DFT results

GFN1-xTB (tight binding) gives ordered Si0.5Ge0.25Sn0.25 (space group R3m) (uniaxial strain ∥ [0001]: -1%) a strain energy per atom of 0.909 meV per atom and a stress along the uniaxial loading direction (positive for tension) of -1.179 GPa.
optB88-vdW gives cubic perovskite SrHfO3 (uniaxial strain ∥ [110]: -1.6%) a strain energy per atom of 2.728 meV per atom and a stress along the uniaxial loading direction (positive for tension) of -3.931 GPa.
PET-OMat-S (machine-learned potential) gives Hf2Zr2C3N (space group R-3m) (ε_biax = -1.2% in the (0001) plane) a strain energy per atom of 5.746 meV per atom and an avg. in-plane stress (+ = tension) of -6.117 GPa.
GGA-PBEsol gives γ-Ge3N4 (space group Fd-3m) (uniaxial strain ∥ [001]: +3%) a strain energy per atom of 7.604 meV per atom and a stress along the uniaxial loading direction (positive for tension) of 8.447 GPa.